Computed values

Compound & System & Method & Remark & Result \\
\hline
RuO4 adsorbed on bare wurtzite ZnO(10-10) & coverage 0.75 per nm², intact & r2SCAN+rVV10 & the gap nearly closes, so it's sensitive to the cell and method & surface deformation energy 0.25 eV; energy cost of distorting the adsorbate from its free geometry to its adsorbed geometry 0.12 eV; interaction energy between the deformed adsorbate and the deformed surface -1.67 eV; non-local dispersion part of the adsorption energy -0.31 eV; change in zero-point energy upon adsorption 0.01 eV; highest harmonic vibrational frequency of the adsorbate 975 1/cm \\
Ti(NMe2)4 adsorbed on fluorinated bixbyite In2O3(111), with 3.4 bridging F per nm² & intact molecule, surface coverage 0.56 nm^-2 & r2SCAN+rVV10 & a bond of the surface opens & surface deformation energy 1.30 eV; energy cost of distorting the adsorbate from its free geometry to its adsorbed geometry 2.10 eV; interaction energy between the deformed adsorbate and the deformed surface -6.10 eV; non-local dispersion part of the adsorption energy -0.98 eV \\